1. p(2×2) asymmetric-dimer model of clean Si(100), one impact of a neutral 25 eV Ne atom, θ = 0° from the surface normal, impact parameter b = 1.79 Å (Si, top layer) and 0.84 Å (Si, depth 1.4 Å), T$_{slab}$ = 0 K, depth = 0 at the topmost host atom, negative above: r2SCAN molecular dynamics (remark: one trajectory, not a mean) kinetic energy of the projectile (at 25.1 fs) 14.14 eV, kinetic energy of the projectile (at 28.5 fs) 12.82 eV, kinetic energy of the projectile (at 50.1 fs) 5.99 eV, kinetic energy of the projectile (at 87 fs) 1.67 eV, kinetic energy of the projectile (at 128.5 fs) 2.34 eV, kinetic energy of the projectile (at 167.9 fs) 2.82 eV